Computed values

According to WC, a neutral Mg vacancy (6-fold site) in CaMg2 (P63/mmc) (36-atom cell, Mg-rich) (remark: doubtful: it includes the strain energy of another functional's geometry) has a formation energy of 1.2 eV.
At the LAK level, the Ge_{Sn}^{0} defect (site 4 of 4) in Sn4GeSeTe4 (Cm) (30-atom cell, μ_i = μ_i(pure element)) (remark: doubtful: it includes the strain energy of another functional's geometry) shows a formation energy of 0.1 eV.
According to DFT (PBEsol), the As_{In}^{0} defect (site 2 of 2) in ordered In0.5Ga0.5As (P3m1) (32-atom cell, μ_i = μ_i(pure element)) (remark: doubtful: it includes the strain energy of another functional's geometry) has a formation energy of 1.4 eV.
At the DFT (PBEsol) level, the Ta_{i}^{0} defect in tantalum pentoxide (Ta2O5) (Pbam) (oxygen-rich, 28 atoms/cell) shows a formation energy of 13.5 eV.